Compound & System & Method & Remark & Core-level In 3d binding-energy shift (relative to its element's mean in the defect-free film) [eV] \\
\hline
non-crystalline InGaZnO$_{4}$ & In atom (neighbours O at 2.03, 2.10, 2.13, 2.13 and 2.30 Å; nearest metal Ga at 2.89 Å; 2.46 Å from the defect) at interstitial H (charge +1; as a hydroxyl; nearest metals In at 2.5 Å, Ga at 2.5 Å, Zn at 2.5 Å, In at 2.5 Å and In at 3.0 Å) & r2SCAN ΔSCF & not checked against measurements; a learned potential made the glass; without the cell's charged background, about 0.2 eV higher per unit of positive charge & 0.24 \\